Simulation summary

monoclinic ZrO2 (P21/c), Nb on Zr's site, charge -1, spin 1, about C1 symmetry, nucleus: Nb with 7 O at 2.11 to 2.28 Å, part of the defect and with the most spin | HSE06 (remark: not checked against measurements; the sign means little, as η is near 1) | ⁹³Nb quadrupolar coupling constant (CQ): 42.6 MHz | asymmetry parameter of the electric-field-gradient (EFG) tensor: 0.92
HfO2 (Pca21), Zr on Hf's site next to interstitial O, charge +1, spin 1/2, about C1 symmetry, nucleus: O with 1 O at 1.31 Å, 1 Hf at 2.14 Å and 1 Zr at 2.20 Å, part of the defect and with the most spin | HSE06 (remark: this charge is never the stable one; the electron may be partly the host's own; the sign means little, as η is near 1) | ¹⁷O quadrupole coupling constant: -12.8 MHz | asymmetry parameter of the electric-field-gradient (EFG) tensor: 0.98
3C-carborundum, W(Si), N↑ − N↓ equivalent to 1 μB at q = +1 and 2 μB at q = 0 | DD-r2SCAN (remark: such values missed their lab check) | vertical emission energy for radiative capture of an electron by the defect in charge state +1: 0.47 eV | E_abs for electron photoemission to the conduction band from q = 0 (vertical): 1.11 eV | vertical emission energy for radiative capture of a hole by the defect in charge state 0: 1.49 eV | vertical hole photoionization energy of the defect in charge state +1: 2.14 eV
Si0.5Ge0.5(100)(2×1) with two H per dimer (one on each atom), etch step (*GeH)(*Si)2SiH + HF(g) → (*Si)2SiHF + *GeH2 (HF breaking the Si-Ge dimer bond), reacting Si initially bonded to H (1.49 Å), Si (2.35 Å), Si (2.36 Å) and Ge (2.46 Å), breaking the 2.46 Å bond, cell area 1.22 nm² | HSE06-D3(BJ)//r2SCAN+rVV10 with a ωB97M-V cluster correction (remark: not checked against measurements; one random arrangement of the alloy) | reactant adsorption energy (negative if bound): -0.20 eV
the reactant complex of the gas-phase ligand exchange Si(OCH3)4 + AlCl3 → SiCl(OCH3)3 + Al(CH3O)Cl2, singlet | ωB97X-D3(BJ) | Al-O bond distance (bond that forms during the reaction): 1.88 Å | MBO(Al–O) for the bond formed during the reaction: 0.61
sphalerite-type ZnS(110), clean surface, etch step ClF3(g) → ClF2 (on 1 S and 1 Zn) + F (on 1 Zn) (ClF3 breaking its Cl-F bond), surface area of 1.22 nm² per cell | transition-state theory on r2SCAN+rVV10 (remark: not checked against measurements; a barrierless path may exist) | lg(k/s⁻¹) at 25 °C, reactant already adsorbed: 11.1 | lg(k/s⁻¹) at 250 °C, reactant already adsorbed: 11.6 | lg(k/s⁻¹) at 600 °C, reactant already adsorbed: 11.9
V2AlC (P63/mmc), interstitial Be | optB86b-vdW on r2SCAN geometries (remark: not checked against measurements) | Be defect formation energy (reference: elemental bulk Be): 1.81 eV
cubic yttrium sesquioxide (Ia-3, no. 206), V(Y)-Al(Y), charge -3, on the Y site with 6 O at 2.28 Å and the Y site with 6 O at 2.25 to 2.33 Å, atom: O with 1 Al at 1.77 Å and 2 Y at 2.18 to 2.37 Å, 1.8 Å from the defect | HSE06 ΔSCF on r2SCAN geometries (remark: such values missed their lab check) | ΔEB(O 1s) relative to the perfect crystal: -0.98 eV
amorphous In-Zn oxide (In:Zn = 1:5), O atom (neighbours In at 2.01 Å (which has 4 O), Zn at 2.01 Å (4 O), Zn at 2.12 Å (4 O), Zn at 2.27 Å (4 O); 2.29 Å from the defect) at an O vacancy (charge 0; the missing O was bonded to 1 In and 3 Zn; nearest metals Zn at 1.7 Å, Zn at 1.9 Å, Zn at 2.0 Å, In at 2.6 Å and Zn at 3.1 Å), 1 eV broadening, energy scale calibrated to ZnO's measured peak | r2SCAN with half a core hole (remark: such values missed their lab check; a learned potential made the glass; it may ionize in a larger cell) | O K-edge onset energy (σ = 0.25 Mb): 530.32 eV | O K-edge XAS centroid (528–548 eV): 538.21 eV | O K-edge XAS peak position (1st of 4 peaks): 531.5 eV | absorption peak position E_peak at the O K edge (peak 2 of 4): 534.2 eV | O K-edge absorption peak energy (3rd of 4 peaks): 536.9 eV | O K-edge NEXAFS peak position (4th of 4): 540.6 eV
beta-trisilicon tetranitride, P(Si)-Ge(Si), charge 0, spin 1/2, about C1 symmetry, nucleus: N with 1 P at 1.57 Å, 1 Si at 1.72 Å and 1 Ge at 2.02 Å, 2.02 Å from the atom with the most spin | DD-PBE0 on HSE06 geometries (remark: this charge is never the stable one) | ¹⁴N isotropic hyperfine coupling constant: 119 MHz | ¹⁴N anisotropic hyperfine constant b (A∥ = a + 2b): 5.29 MHz | ¹⁴N quadrupole coupling constant e²qQ/h: -2.43 MHz | local spin population from Voronoi analysis: 0.154 electrons
nickel monosilicide (NiSi) (Pnma, no. 62), random distribution of interstitial carbon, concentration of 3.1 per 100 lattice sites, initially placed at the site identified by a DFT search | r2SCAN on PBEsol geometries (remark: the interstitials may not be on their most stable site) | ΔE per interstitial when the relaxation is started instead from the site chosen by a machine-learned potential: 0.12 eV
W-doped Σ7 (321)[-111] symmetric tilt grain boundary in fcc Cu, solute coverage of one atom per 0.96 nm² | r2SCAN (remark: this method missed its lab check) | lowest segregation energy, referenced to a substitutional site in bulk Cu (negative values favour segregation): -0.53 eV
elementary step NbF5(ads) + Si(ads) → NbF4(ads) + SiF(ads) on Si-terminated NbSi2(10-12) at a precoverage of 13.7 Si nm⁻², in-plane cell area 1.53 nm² | r2SCAN+rVV10//rev-vdW-DF2 (remark: the same calculation in rev-vdW-DF2 missed its lab check on clean surfaces' barriers; the layer has a lower arrangement that the search missed; the surface itself rearranges) | change in transition-state energy from the clean surface, with both energies relative to the gas: 0.00 eV
NH3* → NH2* + H* on EtCp-precovered Rh(211) (1.7 EtCp/nm²), in-plane cell area 1.78 nm² | harmonic transition-state theory on RPBE//rev-vdW-DF2 (remark: any barrier to entering the layer is left out) | log10 of the reactive sticking coefficient at 300 °C, neglecting site blocking by the layer: -8.2
hafnium(IV) silicate (HfSiO4) (I41/amd, no. 141), La(Hf)-La(Hf), -1 charge state, S = 1/2, approximate C2h symmetry | DD-PBE0 on HSE06 geometries | integrated spin density summed over all Hf sites: -0.01 electrons | integrated spin density summed over all La sites: 0.02 electrons | integrated spin density summed over all O sites: 1.01 electrons | integrated spin density summed over all Si sites: -0.02 electrons
SiO2 on 4H-SiC(1-100), O atom (bonded to 2 Si at 1.63 to 1.64 Å with an angle of 157°; 2.2 Å from the defect's centre; 3.5 Å into the amorphous SiO2 from the interface) at an O vacancy (charge 0; 2.6 Å into the amorphous SiO2 from the interface) in a stack | HSE06 ΔSCF (remark: atoms' shifts narrowly missed their lab check; one small model of the interface) | O 1s chemical shift from the average binding energy in the bulk-like region of the amorphous SiO2 in the absence of the defect: -0.26 eV
IrAl3 (P63/mmc, no. 194), (01-12) cleavage, structure type Na3As, layer spacing d = 0.89 Å at the cleavage plane, two Ir–Al-terminated surfaces | PBEsol on rescaled r2SCAN geometries (remark: not checked against measurements; may be of another magnetic state) | ideal work of separation to form two surfaces relaxed with (1×1) periodicity: 3.00 J/m2 | rigid W_sep (both faces together, unrelaxed): 3.65 J/m2 | maximum traction under rigid separation (estimated at the r2SCAN peak-traction opening): 24.9 GPa
splitting of surface-bound Ir(CF3C(O)CC(CF3)O)(CO)2 into surface-bound Ir(CO)2 and CF3C(O)CC(CF3)O on iridium(100) | harmonic transition-state theory on rev-vdW-DF2 (remark: this method missed its lab check on barriers) | 200 °C forward rate constant, log10(k/s⁻¹): 10.9 | 300 °C forward rate constant, log10(k/s⁻¹): 11.3 | 400 °C forward rate constant, log10(k/s⁻¹): 11.6 | log10 kb (s⁻¹ per site, unit coverages) at 300 °C: 6.1
ScAl7N8 (Cm), Bi on Al's site, an ordered alloy, on the 2a site with 4 N neighbours at a mean 1.91 Å, with the pure elements as reservoirs | HSE06 (remark: not checked against measurements) | formation energy in the -2 charge state with the Fermi level at the valence band maximum: 15.57 eV
the reaction CH3CH2OH* → CH2CH2OH* + H* on Ru(0001) precovered with 1.3 cod per nm², 1.59 nm² cell, cod: 1,5-cyclooctadiene | optB88-vdW//rev-vdW-DF2 (remark: the same calculation in rev-vdW-DF2 missed its lab check on clean surfaces' barriers) | activation energy from the adsorbed reactant: 0.85 eV | reverse reaction barrier with respect to separately adsorbed products: 0.86 eV
Ga-Zn-O in the amorphous phase (Ga:Zn at. ratio 5:1), nearest metal to an H on metal at an O vacancy holding one H (charge +1) | HSE06 ΔSCF on r2SCAN geometries (remark: not checked against measurements; a learned potential made the glass; without the cell's charged background, about 0.2 eV higher per unit of positive charge; some sites include a lasting rearrangement of the glass) | Ga 2p BE shift vs. the defect-free film's Ga mean (average of 24 Ga sites): 0.07 eV | Ga 2p BE shift vs. the defect-free film's Ga mean (lowest of 24 Ga sites): -0.68 eV | highest Ga 2p core-level shift among 24 Ga sites, relative to the mean Ga 2p binding energy of the defect-free film: 0.71 eV
gaseous CH2CNCCH, at 10 Pa with 100 Pa N2 as the bath gas | unimolecular rate theory on PBE0-D3(BJ) (remark: the same calculation in ωB97M-V missed its lab check on main-group rates; faster routes may be missing) | log10 of an upper bound on the total one-step unimolecular decomposition rate in s⁻¹ at 100 °C: -34.5 | log10 of an upper bound on the total one-step unimolecular decomposition rate in s⁻¹ at 200 °C: -23.4 | log10 of an upper bound on the total one-step unimolecular decomposition rate in s⁻¹ at 300 °C: -16.2 | log10 of an upper bound on the total one-step unimolecular decomposition rate in s⁻¹ at 400 °C: -11.2 | lower-limit temperature for total one-step unimolecular decomposition at 0.01 s⁻¹: 755 °C
short-circuited NbN(111)/Al0.86Sc0.14N(0001)/NbN(111) capacitor with a wurtzite film and N-terminated electrodes, monodomain film with 8 cation planes, chemically ordered with the minority cation in zigzag chains, lattice mismatch taken up by straining the rocksalt NbN | PBEsol with a finer k-mesh on r2SCAN+rVV10 geometries (remark: the same calculation in r2SCAN+rVV10 missed its lab check; an electrode reconstructed; an interface reacted; includes any change in the interface's bonding) | n-type Schottky barrier for P away from the electrode relative to P toward it: 0.55 eV
GaF3(01-12) at its fivefold site, ligand transfer F* + BBr3 → Br* + BFBr2, which hands Br to a top Ga atom (originally bonded to 5 F), 2.01 nm² cell | HSE06-D3(BJ)//r2SCAN+rVV10 (remark: r2SCAN+rVV10 missed its lab check on barriers; a lower path may exist; the saddle may be that of another motion) | energy barrier from the adsorbed state: 0.17 eV | transition-state energy vs. reactants at infinite separation: -1.05 eV | reverse activation energy from the adsorbed products: 0.08 eV